DFT results

DFT (r2SCAN) predicts that copper magnesium oxide (CuMg₂O₃) (Immm) has a mean Cu spin moment together with the spin it induces in its surroundings of 0.75 Bohr magnetons.
DFT (r2SCAN) predicts that full-Heusler SnZrCo₂ has an electronic density of states at the Fermi level N(EF) of 0.19 per eV per atom.
DFT (r2SCAN) gives Ag4Cu3F10 (I4/mmm) a volume per atom of 12.8 Å³/atom.
DFT (r2SCAN) predicts that the La-Sc-Sn compound La₂ScSn₂ (P4/mbm) has a closest Sn–Sn contact distance of 2.98 Å, a shortest Sc–Sn bond length of 3.12 Å and a shortest La–Sn bond length of 3.25 Å.